a-In–Ga–Zn–O with cation ratio In:Ga:Zn = 1:1:2, H on metal at interstitial H (charge -1) | HSE06 on r2SCAN geometries (remark: such values missed their lab check, which had only other elements; a learned potential made the glass; some sites include a lasting rearrangement of the glass; most sites probably have a lower form) | size of the quadrupole coupling C_Q of ²H (mean over 33 sites) 0.062 MHz | size of the quadrupole coupling C_Q of ²H (lowest of 33 sites) 0.033 MHz | size of the quadrupole coupling C_Q of ²H (highest of 33 sites) 0.110 MHz | scatter (1σ) of the size of the quadrupole coupling C_Q of ²H (over 33 sites) 0.021 MHz | size of the quadrupole coupling C_Q of ²H (mean over the 8 sites where it's bonded to 1 Ga and 1 Zn) 0.071 MHz | size of the quadrupole coupling C_Q of ²H (mean over the 4 sites where it's bonded to 1 In and 1 Ga) 0.075 MHz